First-principles data

Compound & Symmetry & Theory & Volume per atom [Å³/atom] \\
\hline
GaAl$_2$AsS$_3$ & Cm, No. 8 & r²SCAN+rVV10 & 22.1 \\